rev-vdW-DF2//r2SCAN+rVV10 gives the reaction Mo(CO)6 → Mo(CO)5* + CO* at a full inhibitor layer of benzotriazole (bound by benzotriazole → C6H4N3* + ½ H2; 5.0 per nm²) on clean (100)-oriented TiN surface (surface cell area 1.78 nm²) (remark: not checked against measurements; from a constrained structure, not a true saddle) a transition-state energy relative to the separated reactants of 7.55 eV, an activation barrier relative to the adsorbed state of 7.86 eV and an increase in TS energy caused by the inhibitor, relative to the uninhibited surface, each at its best site of 8.12 eV.
optB88-vdW//r2SCAN+rVV10 predicts that the reaction MoO2Cl2 → MoO2Cl* + Cl* at a full inhibitor layer of butanethiol (bound by BuSH + OH* → C4H9S* + H2O; 3.8 per nm²) on hydroxylated monoclinic HfO2(-111) surface with 2.3 terminal and 2.3 bridging OH groups per nm² (surface cell area 1.31 nm²) (remark: not checked against measurements; in the adsorbed product the ligand only bridges to the surface) has an energy of the adsorbed products relative to the separated reactants of -1.23 eV.